{"compound": "ZB indium arsenide", "system": "boron substituting for arsenic", "method": "r2SCAN+rVV10", "QTAIM charge of the B atom with the defect in the 0 charge state [e]": -0.74, "QTAIM charge of the B atom with the defect in the -1 charge state [e]": -0.76, "QTAIM charge of the B atom with the defect in the -2 charge state [e]": -0.78}
{"compound": "the gas-phase reaction ZnI2 → ZnI + I", "method": "ωB97M-V//PBE0-D3(BJ)", "bond dissociation energy at 298 K (as an enthalpy) [kJ mol⁻¹]": 298.9, "reaction Gibbs energy, ΔrG, at T = 298 K and p = 1 bar [kJ mol⁻¹]": 258, "reaction Gibbs energy, ΔrG, at T = 500 K and p = 1 bar [kJ mol⁻¹]": 229, "reaction Gibbs energy, ΔrG, at T = 700 K and p = 1 bar [kJ mol⁻¹]": 200}